Cd2HfTiO6 (R3), +1.5% uniaxial strain along [0001] by N12 → strain energy 1.132 meV/atom, uniaxial stress σ (positive in tension) 2.274 GPa
rhombohedral Nb-Co compound Nb7Co6 (R-3m, #166), +1.5% uniaxial strain along [11-20] by PET-OMat-S (machine-learned potential) → strain energy 2.213 meV/atom, uniaxial stress σ (positive in tension) 3.256 GPa
rhombohedral sodium lithium gold bromide NaLi3Au4Br8 (R-3m, #166), +1.2% biaxial strain in the (0001) plane by DFT (r2SCAN) → strain energy 0.540 meV/atom, avg. in-plane stress (+ = tension) 0.260 GPa
tetragonal Pd-Cu-Al compound PdCu2Al3 (P4/mmm, #123), +1.6% biaxial strain in the (001) plane by MACE-MPA-0 (machine-learned potential) → strain energy 2.410 meV/atom, avg. in-plane stress (+ = tension) 1.826 GPa
K3TeO3F3 (R3), -1.5% biaxial strain in the (0001) plane by DFT (r2SCAN) → strain energy 1.964 meV/atom, avg. in-plane stress (+ = tension) -1.055 GPa
trigonal C1 N1 V1 W1 (P3m1, #156), +1.6% uniaxial strain along [1-100], other dimensions held by MACE-MPA-0 (machine-learned potential) → strain energy 3.218 meV/atom, uniaxial stress σ (positive in tension) 6.645 GPa
orthorhombic silver tin selenide Ag2SnSe3 (Cmc2_1, #36), -3% biaxial strain in the (001) plane by DFT (PBEsol) → strain energy 10.64 meV/atom, avg. in-plane stress (+ = tension) -2.012 GPa
orthorhombic Ti-Co-Al compound Ti3Co5Al4 (Pmm2, #25), +4.5% biaxial strain in the (010) plane by EAM (force field) (remark: doubtful: it relaxed to a cell whose proportions differ from the given one's by over 8%) → strain energy 23.55 meV/atom, avg. in-plane stress (+ = tension) 4.925 GPa
VPd7 (I4/mmm), +1% biaxial strain in the (110) plane by GFN1-xTB (tight binding) → strain energy 1.927 meV/atom, avg. in-plane stress (+ = tension) 1.796 GPa
ZrPt4Au4 (I4/mmm), +0.75% shear strain between [100] and [001] by EAM (force field) → strain energy 0.094 meV/atom, shear stress τ 0.248 GPa
SrCuO6I (P-31c), -2% biaxial strain in the (0001) plane by PET-OMat-S (machine-learned potential) → strain energy 7.448 meV/atom, avg. in-plane stress (+ = tension) -4.326 GPa
open-framework elemental silicon (Si24), +1.12% shear strain between [010] and [100] by PET-OMat-S (machine-learned potential) → strain energy 0.387 meV/atom, shear stress τ 0.507 GPa
triclinic magnesium pyrovanadate (Mg2V2O7) (P-1, #2), -1.5% biaxial strain in the (001) plane by DFT (r2SCAN) → strain energy 3.175 meV/atom, avg. in-plane stress (+ = tension) -2.887 GPa
triclinic Mn-Fe-Pt-Ni compound Mn5FePt2Ni8 (P-1, #2), -2% biaxial strain in the (001) plane by DFT (PBEsol) (remark: doubtful) → strain energy 10.81 meV/atom
Ba2LaRuO6 (R-3), +3% uniaxial strain along [0001], other dimensions held by MACE-MPA-0+D3(BJ) (machine-learned potential) → strain energy 6.907 meV/atom, uniaxial stress σ (positive in tension) 4.432 GPa
tetragonal Co-Ru-Ni-Al compound Co2RuNi2Al5 (P4mm, #99), -1.5% uniaxial strain along [001] by SevenNet-l3i5 (machine-learned potential) → strain energy 1.172 meV/atom, uniaxial stress σ (positive in tension) -2.070 GPa
hexagonal Y-Ni-In compound YNiIn (P-62m, #189), +3% biaxial strain in the (10-10) plane by DFT (r2SCAN) (remark: doubtful) → strain energy 13.30 meV/atom
tetragonal copper zinc gallium telluride Cu2ZnGaTe4 (I-4, #82), -1% uniaxial strain along [100] by SevenNet-l3i5 (machine-learned potential) → strain energy 0.409 meV/atom, uniaxial stress σ (positive in tension) -0.462 GPa
VAu4 (C2/m), +3.6% shear strain between [010] and [100] by MACE-MPA-0 (machine-learned potential) → strain energy 3.720 meV/atom, shear stress τ 1.925 GPa
monoclinic zirconium titanium platinum sulfide Zr2TiPtS8 (P2/m, #10), +3.6% uniaxial strain along [010] by r2SCAN+D3(BJ) → strain energy 11.63 meV/atom, uniaxial stress σ (positive in tension) 4.979 GPa
tetragonal uranium manganese germanide UMn2Ge2 (I4/mmm, #139), +3.6% biaxial strain in the (001) plane, other dimensions held by DFT (r2SCAN) (remark: doubtful) → strain energy 24.59 meV/atom, avg. in-plane stress (+ = tension) 5.664 GPa
rhombohedral As1 H1 Sr1 (R3m, #160), +1.5% biaxial strain in the (0001) plane by PET-OMat-S+D3(BJ) (machine-learned potential) → strain energy 2.039 meV/atom, avg. in-plane stress (+ = tension) 0.965 GPa
chalcopyrite silver thioaluminate, +1% biaxial strain in the (100) plane by PET-OMat-S+D3(BJ) (machine-learned potential) → strain energy 0.761 meV/atom, avg. in-plane stress (+ = tension) 0.578 GPa
monoclinic cesium yttrium sulfide CsY5S8 (C2/m, #12), -3.6% biaxial strain in the (001) plane by DFT (r2SCAN) → strain energy 24.91 meV/atom, avg. in-plane stress (+ = tension) -4.136 GPa